Task: estimate the r²SCAN+U result for Li4CoFeO6 (P1).
Answer: mean atomic volume 8 Å^3/atom